Computed values

a-InZnO (In:Zn = 1:3), Zn atom (with a share of the trapped electrons; neighbours O at 1.95, 2.04 and 2.11 Å; nearest metal Zn at 2.48 Å; 1.89 Å from the defect) at an O vacancy holding one H (charge -1; as H on metal; the missing O was bonded to 1 In and 3 Zn; nearest metals Zn at 1.9 Å, Zn at 2.0 Å, Zn at 2.1 Å, In at 2.1 Å and Zn at 3.0 Å) | r2SCAN ΔSCF (remark: not checked against measurements; a learned potential made the glass; it may ionize in a larger cell; metals trap two of the electrons, and in HSE06 such forms are almost never as stable as charge +1; without the cell's charged background, about 0.2 eV higher per unit of positive charge) | Zn 2p BE shift vs. mean Zn BE of the defect-free film -0.04 eV
amorphous indium gallium zinc oxide with an atomic ratio of In:Ga:Zn = 2:1:1, O atom (bonded to 1 In, 1 Ga and 1 Zn; 2.25 Å from the defect) at interstitial H (charge -1; as a hydroxyl; nearest metals Ga at 2.4 Å, In at 2.5 Å, In at 2.6 Å, Zn at 2.7 Å and In at 3.0 Å) | r2SCAN (remark: such values missed their lab check; a learned potential made the glass; it may ionize in a larger cell; metals trap two of the electrons, and in HSE06 such forms are almost never as stable as charge +1) | C_Q (e²qQ/h) of ¹⁷O 4.46 MHz | electric field gradient asymmetry parameter 0.80
α-cristobalite SiO2(101) with 4.9 single silanols per nm², band of the Si-O stretch of OH bonded to Si (mixed with the motion of the slab's own bonds; the lower in wavenumber of 2 such; one mode per cell) at the reacting site after the step O-H* + Hf(MeCp)2Me(OMe) → O-Hf(MeCp)2(OMe)* + CH4, 1.6 nm² cell | rev-vdW-DF2 (remark: such values missed their lab check in r2SCAN+rVV10; the product may have lower forms) | harmonic frequency 909 1/cm
conversion of adsorbed CH3NCCH and adsorbed oxygen into adsorbed CH2NCCH and adsorbed OH on Ru(10-11) | optB88-vdW//rev-vdW-DF2 (remark: not checked against measurements) | reaction energy with each species adsorbed separately 0.60 eV
monoclinic hafnium(IV) oxide, fluorine dopant on an oxygen site (F_O), charge +1, on the O site with 3 Hf at 2.04 to 2.14 Å, atom: Hf with 6 O at 2.04 to 2.22 Å and 1 F at 2.18 Å, 2.2 Å from the defect | HSE06 ΔSCF on r2SCAN geometries (remark: such values missed their lab check, which had only other elements; the frozen core may make Hf's shifts 10 to 20% too large) | Hf 4f BE shift vs. pristine crystal 0.57 eV
AsGaIn≡As• defect near the interface of Al2O3 on As-ended In0.5Ga0.5As(001), 1.4 Å into the In0.5Ga0.5As from interface 2, the lower As-terminated (001) face of In0.5Ga0.5As against Al2O3, total charge 0, reaction: As-H → bare As + H in a nearby bond | HSE06 (remark: one path at one site in one model; the bonds that change differ from those named; not checked against measurements) | energy of the transition state relative to the neutral passivated site alone 1.00 eV | energy of the final state relative to the neutral passivated site alone -0.49 eV
coherently strained Pb on Mo(100) | PBEsol (remark: the same calculation in r2SCAN+rVV10 missed its lab check on wetting; the program warned about an electronic state) | first-layer binding energy per atom with respect to isolated gas-phase atoms (positive if bound) 4.52 eV
baddeleyite (zirconium(IV) oxide), oxygen-site vacancy complexed with an oxygen-site vacancy (V_O–V_O), charge -1, spin 1/2, on the O site with 4 Zr at a mean 2.21 Å and the O site with 4 Zr at a mean 2.21 Å, about Ci symmetry, nucleus: Zr with 7 O at 2.05 to 2.28 Å, 4.07 Å from the atom with the most spin, mean of 2 alike | HSE06 (remark: hardly checked against measurements for such a metal; much of the isotropic part may be the PAW potential's error; the isotropic part is numerically unsure by about 3 MHz; the orbital term is left out, and may be large; the isotropic part lacks core polarization) | ⁹¹Zr principal hyperfine coupling constant of smallest magnitude -2.21 MHz | intermediate-magnitude principal value of the ⁹¹Zr hyperfine tensor -2.48 MHz | ⁹¹Zr principal hyperfine coupling constant of largest magnitude -2.64 MHz
clean Si(111)-2×2 with adatoms, band of the Si-Si stretch of SiH3 bonded to Si (mixed with the Si-Si stretch of SiH2 bonded to two Si; motion of the slab's own bonds; one mode per cell) at the reacting site after the step Si2H6(g) → Si2H5* + H* (at an adatom and the nearest rest atom (bare Si and bare Si)), computational cell 1.5 nm² in area | PBEsol (remark: not checked against measurements; the product may have lower forms; rough, from few k-points) | integrated IR absorption intensity per cell, summed over both in-plane polarisations 2.1 km/mol
transition state in the aqueous oxidation of the Si-Ge bond of Si(OSiH3)(GeH3)2-GeH3 (a cluster model of SiGe under its native oxide) by peracetic acid, 3 further explicit waters, etchant at 1 mol/L, one-step oxidation; at this point: Si-O forms, Ge-O forms, Si-Ge breaks, O-O breaks and H transfer | B3LYP-D4/C-PCM | length of the Si–Ge bond to the leaving group 2.488 Å | absolute value of the imaginary frequency 499 1/cm | Si···O distance for the bond being formed 1.841 Å | ∠(incoming group···central atom–leaving group) 72 degrees
TaN(10-11) surface reaction CH3N* → CH2N* + H* (ε phase, N-terminated slab) | harmonic transition-state theory on rev-vdW-DF2 (remark: this method missed its lab check on barriers) | log10 of the forward rate constant in s⁻¹ at 200 °C 5.1 | log10 of the forward rate constant in s⁻¹ at 300 °C 6.4 | log10 of the forward rate constant in s⁻¹ at 400 °C 7.4 | log₁₀(k_−1/s⁻¹), reverse step, per site with θ = 1 for each reacting adsorbate, T = 300 °C 2.0
Co_2 adsorbed on F-for-N substituted TiN(111) (the next N layer fully replaced by F), adsorbed without reacting with the surface | r2SCAN+rVV10 (remark: this method missed its lab check; rests on an intact structure that is metastable against reacting with the surface; an idealized termination) | energy of the heaped or upright form less the flat-lying form -0.17 eV